DFT results

copper (Cu) (Fm-3m, cubic), foreign Bi atom on the (111) crystal face, unreconstructed, with the A step (close-packed, with a square microfacet), on the vicinal (557) surface with terraces 12.4 Å wide, one Bi per 7.6 Å of step, with Bi in place of a top-layer Cu atom in the terrace's middle
functional: PBEsol
Δz above the unrelaxed top layer of the terrace: 0.90 angstrom
minimum Bi-Cu distance: 2.72 angstrom

ruthenium (Ru) (P63/mmc, hexagonal), foreign Mn atom on the (0001) crystal face, unreconstructed, with the A step (close-packed, with a square microfacet), on the vicinal (01-19) surface with terraces 10.5 Å wide on average, between A and B steps in turn, one Mn per 8.1 Å of step, with Mn as an adatom on the terrace, in an hcp hollow
functional: PBEsol
Δz above the unrelaxed top layer of the terrace: 1.83 angstrom
minimum Mn-Ru distance: 2.46 angstrom